the gas-phase reaction PH2(NMe2) → PH2 + NMe2
functional: PBE0-D3(BJ)
P-N bond length to the leaving ligand in the reactant: 1.702 Å
total Wiberg-Mayer bond order to the leaving ligand: 0.96
inverse compliance constant of the breaking bond: 364 N/m
Σq_Bader over the atoms of the leaving ligand, reactant state: -0.68 e
vertical bond dissociation energy, electronic energy only: 286 kJ mol⁻¹

gas-phase reaction P(NiPr2)3 → P(NiPr2)2 + NiPr2
functional: PBE0-D3(BJ)
P-N bond length to the leaving ligand in the reactant: 1.710 Å
total Wiberg-Mayer bond order to the leaving ligand: 0.90
inverse compliance constant of the breaking bond: 341 N/m
Σq_Bader over the atoms of the leaving ligand, reactant state: -0.71 e
vertical bond dissociation energy, electronic energy only: 295 kJ mol⁻¹